Calculated properties

orthorhombic BaIn (Cmcm, No. 63) by rev-vdW-DF2 => ρ 5.32 g/cm3, formation energy with respect to competing phases 51 meV atom⁻¹, Fermi-level density of states 0.72 per eV per atom
orthorhombic GaAl2N3 (Cmc2_1, No. 36) by DFT-r2SCAN => ρ 4.28 g/cm3, formation energy with respect to competing phases 2 meV atom⁻¹, cohesive energy 5.37 eV atom⁻¹
Co2TeSeBr2 (Pmm2) by r2SCAN+rVV10 => ρ 6.08 g/cm3, formation energy with respect to competing phases 139 meV atom⁻¹, cohesive energy 3.34 eV atom⁻¹, Fermi-level density of states 0.16 per eV per atom
rhombohedral Bi3ScSe6 (R-3, No. 148) by r2SCAN+rVV10 => ρ 6.43 g/cm3, formation energy with respect to competing phases 86 meV atom⁻¹, cohesive energy 3.53 eV atom⁻¹
Na2MgGeTe4 (I-4) by r2SCAN+rVV10 => ρ 4.01 g/cm3, formation energy with respect to competing phases 68 meV atom⁻¹, cohesive energy 2.95 eV atom⁻¹
BaSn3O4 (P-62c) by r2SCAN+rVV10 => ρ 6.10 g/cm3, cohesive energy 4.92 eV atom⁻¹
monoclinic Cu2MoO5 (C2/m, No. 12) by r2SCAN+U => ρ 4.69 g/cm3, formation energy with respect to competing phases 28 meV atom⁻¹
rhombohedral Y3O (R-3c, No. 167) by r2SCAN+rVV10 => ρ 5.09 g/cm3, formation energy with respect to competing phases 83 meV atom⁻¹, cohesive energy 5.52 eV atom⁻¹, Fermi-level density of states 0.80 per eV per atom
orthorhombic KPtAg (Imma, No. 74) by r2SCAN+rVV10 => ρ 9.14 g/cm3, formation energy with respect to competing phases 9 meV atom⁻¹, cohesive energy 3.54 eV atom⁻¹, Fermi-level density of states 0.20 per eV per atom
δ′-Ti2N (I4_1/amd, No. 141) by DFT-r2SCAN => ρ 4.83 g/cm3, formation energy with respect to competing phases 16 meV atom⁻¹, cohesive energy 6.16 eV atom⁻¹, Fermi-level density of states 0.41 per eV per atom [expt.: Ti2N (P42/mnm): density 4.913 g/cm³ (X-ray density)]
orthorhombic MgHg2Se3 (Imm2, No. 44) by DFT-r2SCAN => ρ 6.46 g/cm3, formation energy with respect to competing phases 17 meV atom⁻¹, cohesive energy 2.35 eV atom⁻¹
tetragonal Si3P4 (I-42m, No. 121) by DFT-r2SCAN => ρ 2.60 g/cm3, formation energy with respect to competing phases 22 meV atom⁻¹, cohesive energy 4.09 eV atom⁻¹